Within rev-vdW-DF2, molybdenum trisulfide (MoS$_{3}$) (No. 62) (+2.4% (001) biaxial strain) is found to have a hole mass (harmonic mean over directions) of 1.061 m_e, an energy relative to the unstrained cell of 4.566 meV/atom and a mean in-plane stress, positive in tension of 1.385 GPa.
Within LDA, NaCu2VTe4 (P-42m) is found to have a hole mass (harmonic mean over directions) of 0.488 m_e.
Within PBEsol+U, SrCdYTaO$_{6}$ (No. 216) (remark: doubtful) is found to have a hole mass (harmonic mean over directions) of 0.603 m_e.
CaPdO$_{3}$ (No. 186) was studied in MGGAC, where its hole mass (harmonic mean over directions) equals 2.094 m_e.
Within HSE06, Rb$_{2}$LaSbTe$_{3}$S (No. 6) (remark: doubtful) is found to have a hole mass (harmonic mean over directions) of 0.679 m_e.
SiCl$_{2}$F$_{3}$I (No. 64) (at p = 0.5 GPa) was studied in r²SCAN+D3(BJ), where its hole mass (harmonic mean over directions) equals 1.303 m_e.
germanium tetrabromide (GeBr$_{4}$) (No. 121) (at p = 1.5 GPa) was studied in LDA, where its hole mass (harmonic mean over directions) equals 1.472 m_e.
Al$_{2}$TeSe$_{2}$ (No. 1) was studied in PBEsol (remark: doubtful), where its hole mass (harmonic mean over directions) equals 0.467 m_e.
CdHgZn$_{4}$S$_{6}$ (No. 156) was studied in PBEsol, where its hole mass (harmonic mean over directions) equals 0.453 m_e.
Within r²SCAN+rVV10, C$_{28}$H$_{22}$O$_{2}$S$_{4}$ (No. 14) (at p = 1 GPa) is found to have a hole mass (harmonic mean over directions) of 1.344 m_e.
Within PBEsol, BaCaHf$_{2}$O$_{6}$ (No. 225) (remark: doubtful) is found to have a hole mass (harmonic mean over directions) of 1.220 m_e.
Within r²SCAN+D3(BJ), zinc tin nitride (ZnSnN$_{2}$) (No. 14) is found to have a hole mass (harmonic mean over directions) of 0.221 m_e and an energy relative to the R3m structure of -44.51 meV/atom.
Within mTASK, carbon diselenide (CSe$_{2}$) (No. 136) (remark: doubtful) is found to have a hole mass (harmonic mean over directions) of 1.307 m_e.
Cd$_{6}$MgZnS$_{6}$Se$_{2}$ (No. 42) (+3.6% (010) biaxial strain) was studied in r2SCAN, where its hole mass (harmonic mean over directions) equals 0.401 m_e, its energy relative to the unstrained cell equals 17.91 meV/atom and its mean in-plane stress, positive in tension equals 3.315 GPa.
CsRbCa$_{2}$As$_{2}$ (No. 99) was studied in r2SCAN, where its hole mass (harmonic mean over directions) equals 0.985 m_e.
TlInB$_{2}$O$_{6}$ (No. 148) (-2% (11$\bar{2}$0) biaxial strain) was studied in LDA, where its hole mass (harmonic mean over directions) equals 1.287 m_e, its energy relative to the unstrained cell equals 6.483 meV/atom and its mean in-plane stress, positive in tension equals -4.912 GPa.
H4Hg2N2BrCl (Pmm2) (+2.4% biaxial strain in the (001) plane) was studied in r2SCAN (remark: doubtful), where its hole mass (harmonic mean over directions) equals 0.897 m_e.
Within PBEsol, AcCd$_{2}$BiO$_{6}$ (No. 146) (-3.6% equibiaxial strain in (0001), other strain components zero) (remark: doubtful) is found to have a hole mass (harmonic mean over directions) of 2.528 m_e.
Pb2AlNbO6 (Fm-3m) (+1.2% uniaxial strain along [110]) was studied in GLLB-SC, where its hole mass (harmonic mean over directions) equals 0.530 m_e.
Within PBEsol, YGaBr$_{6}$ (No. 225) (remark: doubtful) is found to have a hole mass (harmonic mean over directions) of 1.156 m_e.
Within PBEsol, Mg$_{2}$MnSe$_{3}$ (No. 44) (at p = 4 GPa) (remark: doubtful) is found to have a hole mass (harmonic mean over directions) of 0.457 m_e.
CdI2-type nickel dioxide (+0.8% [1$\bar{1}$00] uniaxial strain) was studied in optB88-vdW (remark: doubtful: it relaxed to a cell whose proportions differ from the given one's by over 8%), where its hole mass (harmonic mean over directions) equals 3.313 m_e, its energy relative to the unstrained cell equals 0.599 meV/atom and its uniaxial stress, positive in tension equals 2.462 GPa.
Within GFN1-xTB (tight binding), B$_{4}$P$_{3}$As (No. 121) is found to have a hole mass (harmonic mean over directions) of 0.227 m_e, a shear modulus (Hill average) of 132.8 GPa, a Young's modulus (Hill average) of 311.6 GPa, an elastic constant C11 of 297.1 GPa and an elastic constant C12 of 89.69 GPa.
C$_{5}$H$_{7}$N$_{11}$O$_{6}$ (No. 2) (at p = 0.5 GPa) was studied in vdW-DF-cx (remark: doubtful), where its hole mass (harmonic mean over directions) equals 4.667 m_e.